{"compound": "Ca2TlTaO6", "space_group": "P4/mmm", "method": "GGA-PBE", "lowest zone-centre optic mode frequency (negative when imaginary) [1/cm]": -218.9}
{"compound": "Eu₄Ta₂O₉", "space_group": "P3̄m1, No. 164", "method": "PBE+U", "atomic volume [A^3/atom]": 16}
{"compound": "AgNiHfF7", "space_group": "Cmcm", "method": "r²SCAN", "maximum local spin moment [μB]": 1.790}
{"compound": "CaGa₂Si₂O₈", "space_group": "P3̄c1, No. 165", "method": "rSCAN", "remark": "doubtful: it includes the strain energy of another functional's geometry", "formation energy [eV/atom]": -2.8}
{"compound": "Y2GaAlO6", "space_group": "P-6m2", "method": "mBJ", "hole effective mass (harmonic mean over directions) [m₀]": 1.473}
{"compound": "ReB", "space_group": "Cmcm, No. 63", "method": "r2SCAN+rVV10", "atomic volume [A^3/atom]": 10}
{"compound": "δ1-molybdenum mononitride", "method": "optB88-vdW", "formation energy [eV/atom]": -0.6, "measured": "MoN (phase not stated): formation enthalpy -17 kcal/mol, or -0.369 eV/atom"}
{"compound": "B2 NiGa", "method": "PW91", "D(E) averaged from about 0.2 eV below to about 0.2 eV above EF [states/eV per atom]": 0.447, "mean carrier speed at the Fermi energy [10⁵ m/s]": 6.847, "free-carrier plasma energy averaged over all directions [eV]": 7.094, "ρ × λ (directional average) [10⁻¹⁶ Ω m²]": 7.203}
{"compound": "TaMoS₂Se₂", "space_group": "P3m1, No. 156", "system": "under biaxial strain of -4.5% in the (0001) plane", "method": "PBE+D3(BJ)", "atomic volume [A^3/atom]": 18}
{"compound": "MoWTe₄", "system": "sheet, +1.5% equibiaxial in-plane strain", "method": "PET-MAD-S 1.6 (machine-learned potential)", "strain energy [meV atom⁻¹]": 5.208, "average in-plane stress σ2D (+ tensile, − compressive) [N/m]": 1.507}
{"compound": "In₄NP₂As", "space_group": "R3m, No. 160", "method": "PET-MAD-S 1.6 (machine-learned potential)", "GH [GPa]": 30.76, "aggregate Young's modulus Y (VRH) [GPa]": 80.58, "elastic tensor component C11 [GPa]": 113.7, "elastic tensor component C12 [GPa]": 48.59, "elastic tensor component C13 [GPa]": 42.03, "elastic tensor component C33 [GPa]": 145.0}
{"compound": "B₂NP", "space_group": "P6̄m2, No. 187", "method": "PBE+D3(BJ)", "atomic volume [A^3/atom]": 13}